DFT results

interstitial O in amorphous In-Zn oxide (In:Zn = 1:3) (at a site where it rests at charge 0 as a peroxide ion, with O bonded to Zn at 2.07 Å, In at 2.28 Å, In at 2.41 Å, and O bonded to Zn at 2.05 Å, Zn at 2.10 Å, In at 2.22 Å) was studied in HISS (remark: a learned potential made the glass; not checked against measurements, and a related check on crystals missed; a single hole may be bound too weakly; one site in one model; includes a lasting rearrangement of the glass), where its effective correlation energy U equals -0.02 eV.

an O-O dimer formed by self-trapped holes (peroxide, defect charge +2) in an amorphous oxide with cation ratio In:Ga:Zn = 10:1:1 (residing within a few Å of an O atom with states at the top of the valence band, original first shell: 1 Zn at 1.91 Å, 2 In at 2.09 and 2.11 Å) was studied in r2SCAN (remark: a learned potential made the glass; not checked against measurements, and a related check on crystals missed; a single hole may be bound too weakly; one site in one model; a lower form of another sort isn't counted; the holes would rather be in the valence band), where its effective correlation energy U equals -0.29 eV.